DFT results

| crystal | system | functional | remark | result |
|---|---|---|---|---|
| GeS₂ with an amorphous structure | reaction Ge-S + H2S → Ge-SH + H-S of one molecule with one Ge-S bond, at one 2.14 Å bond picked for a low transition state, with the attacked Ge bonded to 3 S, and the leaving S to 2 Ge at an angle of 100° to the bond, in the product | r2SCAN+rVV10 | a learned potential made the glass; the attacked bond doesn't fully break | net Bader charge of the germanium atom under attack 1.38 e; Bader charge on the leaving S atom -0.32 e; QTAIM charge of the molecule's S atom -0.43 e; Bader charge on the transferred H atom 0.05 e |
| amorphous GeSe | reaction Ge-Ge + HF → Ge-F + H-Ge of one molecule with one Ge-Ge bond, at one 2.53 Å bond picked as typical, with the attacked Ge bonded to 2 Se and 2 Ge, and the leaving Ge to 2 Se and 2 Ge at angles of 95°, 108° and 139° to the bond, with the molecule beside it, before it reacts | r2SCAN+rVV10 | a learned potential made the glass | net Bader charge of the germanium atom under attack 0.60 e; Bader charge on the leaving Ge atom 0.55 e; QTAIM charge of the molecule's F atom -0.82 e; Bader charge on the transferred H atom 0.70 e |
| amorphous GeO2 | reaction Ge-O + HCl → Ge-Cl + H-O of one molecule with one Ge-O bond, at one 1.74 Å bond picked as typical, with the attacked Ge bonded to 4 O, and the leaving O to 2 Ge at an angle of 127° to the bond, at the transition state | r2SCAN+rVV10 | a learned potential made the glass; other bonds change too; the attacked bond doesn't fully break; a higher saddle may lie on the way | net Bader charge of the germanium atom under attack 2.42 e; Bader charge on the leaving O atom -1.26 e; QTAIM charge of the molecule's Cl atom -0.62 e; Bader charge on the transferred H atom 0.69 e |